Simulation summary

polar o-phase (Pca21) Hf0.5Zr0.5O2 (011) film with 3 layers of metal ions and vacuum on both sides, bulk Ps along c, interleaved Hf and Zr atomic layers, nothing adsorbed, faces named from the direction of Ps as cut by r²SCAN+rVV10 (remark: not checked against measurements; the film left that phase as it relaxed, and what it became depends on the search) => excess normal force per unit width per face along the 5.25 Å cell edge (positive in tension) 0.54 N/m, half the slab's total excess 2D stress perpendicular to the 5.25 Å lattice vector (tensile positive) 3.80 N/m, excess shear stress abs(σ12) per slab surface (axis 1 along the 5.25 Å lattice vector) 0.57 N/m